When the (110) MgZnSi2P4 surface (I-4) (top layer P, then ZnSi, from the bulk band edges) is calculated with HSE06, the electron affinity χ is 4.14 eV.